Calculated properties

DFT-PBEsol predicts that Cs2LiBiBr6 (Fm-3m) has a mean atomic volume of 33.8 Å^3/atom.
DFT (r2SCAN) gives YAlSe3 (R-3c) (remark: doubtful: it includes the strain energy of another functional's geometry) a formation energy per atom of -1.37 eV atom⁻¹.
DFT (r2SCAN) predicts that V3PtSi4 (Pm) has a net magnetic moment μ of 0.36 μ_B/atom.
r²SCAN+D3(BJ) predicts that CsKTeCl6 (F-43m) (+3% biaxial strain in the (111) plane) has a hole effective mass m_h* harmonically averaged over directions of 2.518 m₀.